First-principles data

1. amorphous Al2O3 with a surface fluorine density of 7.2 nm⁻², Xe atom (no bond to the surface) of reacted XeF2 (split into Xe (with no bond to the surface) and 2 × F (on Al)), coverage 0.90 per nm²: r2SCAN on r2SCAN+rVV10 geometries (remark: one small patch, and a learned potential made the glass; the surface is metastable, as it has a lower form; other products may be lower) Xe Bader charge (ground state) 0.02 e, Bader charge on core-ionised Xe, counting the hole's positive charge 0.98 e, increase in the adsorbate's Bader electron population with the core hole (an overestimate of the charge transfer) 0.06